Computed values

(3-aminopropyl)triethoxysilane adsorbed on hydroxylated monoclinic HfO2(-111), with 2.3 terminal OH and 2.3 bridging OH per nm², associative (non-dissociative) adsorption at 0.76 nm⁻² | r2SCAN+rVV10 (remark: partly dissociated, with a bond stretched by over 18%; a bond of the surface opens) | shortest adsorbate–surface N–Hf distance: 2.35 angstrom | shortest adsorbate–surface O–Hf distance: 2.07 angstrom | shortest adsorbate–surface Si–O distance: 1.69 angstrom | minimum H-bond length, surface O-H···O (H···acceptor distance): 1.87 angstrom | largest change in silicon-oxygen bond length on adsorption: 0.306 angstrom | largest change in silicon-carbon bond length on adsorption: 0.073 angstrom